Calculated properties

Formula	Case	Theory	Highest harmonic frequency [cm⁻¹]
[Ba(C3H2O4)(H2O)8] in aqueous solution	tricapped trigonal prismatic, singlet, ligand bound by 1 carboxyl O; ligand, in any protonation state: malonate	B3LYP-D4/C-PCM with no outer waters	3850
[Fe(C6H5O7)(OH)(H2O)2]2- (solvent: water)	octahedral, quintet, ligand bound by 1 alcohol OH and 2 carboxyl O, protonated at coordinated alcohol O; ligand, in any protonation state: citrate	B3LYP-D4/C-PCM with no outer waters	3838
aqueous [Ce(C2H3O2)3(H2O)4]	distorted tricapped trigonal prismatic, doublet, ligand bound by 5 carboxyl O; ligand, in any protonation state: acetate	B3LYP-D4/C-PCM with no outer waters	3839